Task: estimate the r2SCAN+rVV10 result for In6PbI10 (P-31c).
Answer: magnetic moment 0.00 μB per atom

Q: What does r2SCAN+rVV10 give for SbPoCl (P6_3mc)?
A: The magnetic moment is 0.00 μB per atom.

Q: What does r²SCAN give for Sn3AlIn2Li3 (P3m1)?
A: The magnetic moment is 0.00 μB per atom.

Task: estimate the r²SCAN result for CsTcO(OH)F2 (Pbcm).
Answer: magnetic moment 0.00 μB per atom

Q: What does GGA-PBE give for Ce3BaN (Pm-3m)?
A: The magnetic moment is 0.00 μB per atom.

Task: estimate the HSEsol result for TiCu2BaSe4 (Pma2).
Answer: magnetic moment 0.00 μB per atom

Task: estimate the GGA-PBE result for YOs4B4 (P42/n).
Answer: magnetic moment 0.00 μB per atom

Q: What does r2SCAN+rVV10 give for Rb2Pb2O3 (R-3m)?
A: The magnetic moment is 0.00 μB per atom.

Q: What does r2SCAN+rVV10 give for AuLiS (Cmcm)?
A: The magnetic moment is 0.00 μB per atom.

Task: estimate the GGA-PBE result for Li7Sn (R-3m).
Answer: magnetic moment 0.00 μB per atom

Q: What does r²SCAN give for TiSrNa2O4 (I-42m)?
A: The magnetic moment is 0.00 μB per atom.

Task: estimate the r²SCAN result for Gd2LuAu2 (P4/mbm) (remark: the magnetic order is undecided).
Answer: magnetic moment 3.23 μB per atom

Q: What does r2SCAN+U give for TaCoBa2O6 (C2/c)?
A: The magnetic moment is 0.00 μB per atom.

Q: What does GGA-PBE give for Gd3PSe3 (R3c)?
A: The magnetic moment is 1.00 μB per atom.

Task: estimate the r2SCAN+rVV10 result for LaScS4 (P21).
Answer: magnetic moment 0.00 μB per atom

Q: What does r²SCAN give for monoclinic sodium vanadium oxyphosphate?
A: The magnetic moment is 0.00 μB per atom.

Task: estimate the r2SCAN+U result for FeLa3O5 (Pm).
Answer: magnetic moment 0.00 μB per atom

Q: What does GGA-PBE give for Cs2PtO2 (Cmcm)?
A: The magnetic moment is 0.00 μB per atom.

Task: estimate the r²SCAN result for LaB2N3 (P6/mmm).
Answer: magnetic moment 0.00 μB per atom

Task: estimate the r²SCAN result for ScK2RbF6 (P2_1/c).
Answer: magnetic moment 0.00 μB per atom

Q: What does r2SCAN+U+rVV10 give for iron difluoride (P-31m)?
A: The magnetic moment is 0.44 μB per atom.
Experimentally, FeF2 (amorphous) has a saturation moment per atom of 1.3 μB (film, approximate; saturated at high field, below 21 K, magnetization).

Task: estimate the r²SCAN result for ZnBe4Ti (Cmmm).
Answer: magnetic moment 0.00 μB per atom

Task: estimate the r2SCAN+U result for Mg3Ca7O10 (P1).
Answer: magnetic moment 0.00 μB per atom

Q: What does r²SCAN give for TcCrF8 (C2/c)?
A: The magnetic moment is 0.00 μB per atom.